Simulation summary

At the PBE+D3(BJ) level, the neutral S self-interstitial in trigonal W$_2$Mo$_2$SSe$_7$ in P3m1, #156 (36-atom cell, from the pure elements) shows a defect formation energy of 1.53 eV.
According to mBJ, a neutral Sr vacancy (7-fold site) in Sr2SnS4 in Ama2 (28-atom cell) has a calculated largest energy gap near the Fermi level of 2.307 eV and a calculated HOMO-LUMO energy gap ΔE$_{HL}$ of 2.307 eV.
According to PBEsol, an ultrathin sheet of HfZrSn$_2$Se$_8$ (remark: doubtful) has a work function Φ of 5.81 eV.
According to r2SCAN, Li substituting for Mg in MgCuSn in F-43m (1 in 8) has a substitutional energy of 0.17 eV.
At the PBE+D3(BJ) level, a neutral Ta vacancy (site 2 of 2) in orthorhombic Ta$_2$WMoSe$_8$ in Pmm2, #25 (24-atom cell) (remark: doubtful: the average over energy may be far from the value at the Fermi level itself, and can even change the other way) shows an electronic density of states near the Fermi level (within about 0.4 eV) of 0.569 states/eV per atom.
According to EAM (force field), the (010) surface of CoCuAl2 in Cmmm (5.6 Å film) has a surface energy γ of 1.27 J m⁻².
According to PBE, the (1 0 0) facet of orthorhombic PtSi (11.3 Å film) has a surface energy γ of 1.44 J m⁻².
At the r2SCAN level, Cd incorporated on the In sublattice in trigonal InAl$_2$P$_2$As in P3m1, #156 (25% Cd) shows a cell length a of 3.974 Å, a c-axis length of 9.992 Å, an average bond length at the dopant site (4 nearest neighbors) of 2.567 Å and a relative change in volume per atom of -0.641 %.
At the PBEsol level, the (0 0 1) facet of α-ZnP$_2$ in P4$_3$2$_1$2, #96 (4.6 Å film) shows a surface energy γ of 0.61 J m⁻².
According to HSE06@PBE, tetragonal Cd$_2$TeSe in P$\bar{4}$m2, #115 has a calculated largest energy gap near the Fermi level of 1.213 eV and a calculated HOMO-LUMO energy gap ΔE$_{HL}$ of 1.213 eV.
At the PET-OMat-S (machine-learned potential) level, the (0 0 1) facet of orthorhombic CaBi$_2$ in Cmcm, #63 (11.3 Å film) shows a surface energy γ of 0.47 J m⁻².
According to LDA, the (111) surface of vacancy-ordered double perovskite Rb2TiCl6 in Fm-3m (11.4 Å film) has an ionization potential (IP) of 6.85 eV.
At the PBEsol level, the (010) surface of Hg3ZnSe2Te2 in Cm (6.6 Å film) shows an electron affinity (EA) of 4.25 eV.
At the PET-OMat-S (machine-learned potential) level, the (010) surface of InGaAlAs3 in Imm2 (8.2 Å film) shows a surface energy γ of 0.55 J m⁻².
According to r2SCAN, a neutral O vacancy (site 4 of 4) in monoclinic Cd$_2$MoWO$_8$ in P2, #3 (24-atom cell, from the pure elements) has a defect formation energy of 4.88 eV.
According to PBE0@PBE, monoclinic Al$_3$GaP$_4$ in Cm, #8 has a calculated smallest direct gap of 3.148 eV.
At the PET-OMat-S (machine-learned potential) level, a neutral N vacancy (next to 3 Ga and 1 In) in tetragonal InGa$_4$N$_5$ in I$\bar{4}$, #82 (30-atom cell, from the pure elements) shows a defect formation energy of 2.15 eV.
At the vdW-DF-C09 level, hcp Li in P6$_3$/mmc, #194 shows a c-axis resistivity–mean free path product of 9.737 10⁻¹⁶ Ω m².
According to WC, cubic Ca$_6$AsNSb$_2$ in Fm$\bar{3}$m, #225 has a cell volume per atom of 26.5 Å³/atom.
According to PBEsol, Heusler TiRu2Al in Fm-3m has an electronic density of states near the Fermi level (within about 0.2 eV) of 0.878 states/eV per atom and a Fermi-surface average of v$_F$ of 3.384 10⁵ m/s.
According to PBE, Ge has a bulk modulus K of 59 GPa. As measured, Ge (Fd-3m) has a bulk modulus of 77.2 GPa (isothermal).
At the LDA level, the (101) surface of FeMn in P4/mmm (7.9 Å film) (remark: doubtful) shows an electronic density of states near the Fermi level (within about 0.2 eV) of 1.406 states/eV per atom.
According to PBEsol, a neutral Nb vacancy in hexagonal ZrNbN$_2$ in P$\bar{6}$m2, #187 (36-atom cell, from the pure elements) has a defect formation energy of 3.68 eV.
At the PBEsol level, triclinic K$_2$AgAuO$_4$ in P$\bar{1}$, #2 (remark: doubtful) shows a ΔH$_f$ of -0.74 eV atom⁻¹.